DFT results

1. Pt, point defect Al_Pt: GGA-PBEsol (remark: this method missed its lab check) triply degenerate eigenvalue of the elastic dipole tensor (> 0 for dilatation of the crystal) -3.0 eV
2. beta-Si3N4, Va_N-C_N associate, most stable configuration of each charge state: r²SCAN (remark: not checked against measurements) defect relaxation volume in charge state +2 at EF = E_VBM 9.0 Å^3, relaxation volume (charge state +2, electron reservoir at the CBM) 13.6 Å^3, change in formation energy per unit tensile biaxial strain in the (001) plane for charge state +2 with the Fermi level at the valence band maximum -342 meV/%, rate of change of the formation energy with uniaxial-stress tensile strain along [100], q = +2, Fermi energy at the valence band edge, lowest value over orientations -156 meV/%, strain coefficient of the formation energy (tension positive) for uniaxial loading along [100] with free lateral relaxation, most positive over orientations, charge +2, Fermi level at EV -64 meV/%
3. MoO2Cl2 in No. 9: optB88-vdW//rev-vdW-DF2 (remark: not checked against measurements; has imaginary modes) harmonic-approximation Gibbs energy of formation, T = 200 °C, references solid Mo, p(O2) = 1 bar and p(Cl2) = 1 bar -1.352 eV per atom, harmonic-approximation Gibbs energy of formation, T = 300 °C, references solid Mo, p(O2) = 1 bar and p(Cl2) = 1 bar -1.288 eV per atom, harmonic-approximation Gibbs energy of formation, T = 400 °C, references solid Mo, p(O2) = 1 bar and p(Cl2) = 1 bar -1.224 eV per atom
4. C2H6(a) → 2 CH3(a) step on a tetragonal WSi2(112) slab with Si termination: r2SCAN+rVV10//rev-vdW-DF2 (remark: the same calculation in rev-vdW-DF2 missed its lab check) forward activation barrier from the adsorbed reactant 2.01 eV, ETS relative to the gas-phase reactant 1.77 eV